gas-phase reaction SiFCl3 → SiFCl2 + Cl by a collision-limit estimate on PBE0-D3(BJ) (remark: not checked against measurements) => upper-bound log10 k(p→∞) at 200 °C, with k in s⁻¹ -32.6, upper-bound log10 k(p→∞) at 300 °C, with k in s⁻¹ -23.9, upper-bound log10 k(p→∞) at 400 °C, with k in s⁻¹ -17.7
Pca21 La:ZrO₂ (6.25% La on the cation sublattice, 1.56% compensating V_O on the O sublattice, dopants filling adjacent (001) cation planes in sequence), stress-free, Zr30La2O63 cell, single domain, axis 1 the long one and 3 along the polarization as counted from fluorite by DFT (r2SCAN) (remark: not checked against measurements) => elastic constant C11 321 GPa, elastic constant C22 351 GPa, elastic constant C33 340 GPa, elastic constant C23 109 GPa, elastic constant C13 98 GPa, elastic constant C12 126 GPa
an extra Al atom in amorphous HfO2, charge +3, mean over cells by DFT (r2SCAN) (remark: a learned potential made the glass) => Al Bader charge, initial configuration of migration 2.59 e, net magnetic moment (spin) before the hop 0 μB, nearest-neighbor distance of Al in the initial state of migration 1.81 angstrom, elastic strain energy of the glass network at the start of migration 5.42 eV
a-SiBCN (8 at.% H, Si₂₈B₂₄N₅₄C₈H₁₀ supercell), one triplet O2 molecule by rev-vdW-DF2 on r²SCAN+rVV10 geometries (remark: not checked against measurements; the glass is a bond-switching model; the search can miss sites where the gas takes an electron or reacts; for the intact gas, which may also react with the glass; may be too low, as a cell with no path isn't counted; in some cells another electronic state may be lower, or the gas reacts beyond the saddle, or counted from a lower form of the glass, or the gas is partly an ion, which semilocal DFT favours, or some of the gas's spin passes to the glass) => gas permeation barrier, taken as the maximum insertion energy along the easiest path through the glass with respect to the free gas (median of 4 supercells) 1.15 eV